Computed values

crystal & space group & method & strongest IR peak position [1/cm] & highest infrared intensity among the vibrational modes [km/mol] & total intensity of the IR-active modes [km/mol] & max. polar LO freq. [1/cm] \\
\hline
AgRhF6 & No. 14 & PBEsol+U & 607 & 481 & 2037 & 659 \\
Ca3Si2P4 & No. 14 & DFT-r2SCAN & 469 & 618 & 5095 & 516 \\
Ag2MgP2S6 & No. 15 & r²SCAN+rVV10 and r²SCAN & 557 & 836 & 3101 & 585 \\
M'-YTaO4 & - & DFT-r2SCAN & 656 & 1081 & 6026 & 832 \\
EuCuSeF & No. 129 & r²SCAN and HSE06 & 288 & 326 & 909 & 377 \\
Ba2LaFeO6 & No. 225 & r²SCAN+U and HSE06 & 496 & 7145 & 12973 & 663 \\
CaLaPS & No. 160 & r²SCAN+rVV10 and r²SCAN & 229 & 1064 & 2711 & 324 \\
InPS4 & No. 12 & r²SCAN+rVV10 and r²SCAN & 485 & 692 & 2200 & 604 \\
CsCl-type SrTe & No. 221 & r²SCAN+rVV10 and r²SCAN & 81 & 435 & 435 & 150 \\
Ho(TeO3)Cl & No. 62 & DFT-r2SCAN & 657 & 947 & 3502 & 851 \\
CaVSi4O11 & Pna21 & r²SCAN+U and HSE06 & 1025 & 1484 & 11784 & 1163 \\
CrI3 & R-3 & r²SCAN+U+rVV10 and HSE06 & 219 & 262 & 290 & 256 \\
Ruddlesden-Popper Sr2MnO4 & - & r²SCAN+U and PBEsol+U & 313 & 4694 & 9473 & 686 \\
spinel Sn3N4 & - & DFT-r2SCAN & 419 & 6410 & 9137 & 704 \\
HfW2O8 & P-3m1 & r²SCAN+rVV10 and r²SCAN & 788 & 8266 & 12048 & 1024 \\
MnCrNbO6 & No. 102 & r²SCAN+U and HSE06 & 440 & 3050 & 13767 & 801 \\